DFT results

| crystal | space group | case | functional | remark | result |
|---|---|---|---|---|---|
| Ga₃AlNAs₃ | Pm | biaxial ε∥ = -0.5%, (001) plane | PBEsol | - | E_strain 0.535 meV atom⁻¹; mean in-plane stress σ∥ (positive = tensile) -0.884 GPa |
| Ca₂Pt₅AuAl₄ | Cmmm | uniaxial [001] strain of -0.75% | r2SCAN | - | E_strain 0.772 meV atom⁻¹; uniaxial stress σ (positive in tension) -1.765 GPa |
| Ca₄N₂ClI | R3̄m | (112̄0) in-plane biaxial strain of +2.4%, no out-of-plane cell relaxation | SevenNet-l3i5 (machine-learned potential) | - | E_strain 9.214 meV atom⁻¹; mean in-plane stress σ∥ (positive = tensile) 2.715 GPa |
| Ti | P6/mmm | +2.4% axial strain along [11̄00] at fixed cross-section | GFN1-xTB (tight binding) | - | E_strain 9.579 meV atom⁻¹; uniaxial stress σ (positive in tension) 4.916 GPa |
| CuNbO3 | C2/m | +0.8% biaxial strain in the (001) plane | r2SCAN | - | E_strain 0.554 meV atom⁻¹; mean in-plane stress σ∥ (positive = tensile) 0.796 GPa |
| ordered Sn₀.₁₂₅Ge₀.₁₂₅Si₀.₇₅ | P4̄2m | biaxial ε∥ = -1.2%, (001) plane | PET-OMAD-S (machine-learned potential) | - | E_strain 2.397 meV atom⁻¹; mean in-plane stress σ∥ (positive = tensile) -1.487 GPa |
| ZnS | P3m1 | under +1.8% shear between [0001] and [11̄00] | MACE-MPA-0 (machine-learned potential) | - | E_strain 0.538 meV atom⁻¹; shear stress component 0.474 GPa |
| Na2HgSiS4 | I-42m | -3% uniaxial strain along [110] | PET-OMAD-S (machine-learned potential) | - | E_strain 4.115 meV atom⁻¹; uniaxial stress σ (positive in tension) -1.855 GPa |
| In₇As₂Sb₅ | R3m | uniaxial [112̄0] strain of -1.5% | r2SCAN | - | E_strain 1.387 meV atom⁻¹; uniaxial stress σ (positive in tension) -0.921 GPa |
| cinnabar (HgS) | P3221 | +1.6% biaxial strain in the (11-20) plane | r2SCAN+D3(BJ) | - | E_strain 1.859 meV atom⁻¹; mean in-plane stress σ∥ (positive = tensile) 0.754 GPa |
| zinc-blende HgSe | F-43m | -1.5% uniaxial strain along [111], other dimensions held | LDA | - | E_strain 1.752 meV atom⁻¹; uniaxial stress σ (positive in tension) -1.336 GPa |
| TaNiGa | F4̄3m | biaxial ε∥ = +1%, (001) plane | PBEsol | - | E_strain 3.061 meV atom⁻¹; mean in-plane stress σ∥ (positive = tensile) 3.177 GPa |
| CsHO | Cmc2₁ | biaxial ε∥ = -3%, (001) plane | r2SCAN+D3(BJ) | - | E_strain 3.645 meV atom⁻¹; mean in-plane stress σ∥ (positive = tensile) -1.143 GPa |
| trigonal Se | P3121 | -3% biaxial strain in the (0001) plane | PET-OMAD-S+D3(BJ) (machine-learned potential) | doubtful: it relaxed to a cell whose proportions differ from the given one's by over 8% | E_strain 6.962 meV atom⁻¹; mean in-plane stress σ∥ (positive = tensile) -1.823 GPa |
| Nb₅Hf | C2/m | uniaxial [100] strain of -0.5% | PET-OMat-S (machine-learned potential) | - | E_strain 0.125 meV atom⁻¹; uniaxial stress σ (positive in tension) -0.422 GPa |
| γ-Ge₃N₄ | Fd3̄m | uniaxial [111] strain of +1.5% | PET-OMat-S (machine-learned potential) | - | E_strain 3.334 meV atom⁻¹; uniaxial stress σ (positive in tension) 6.951 GPa |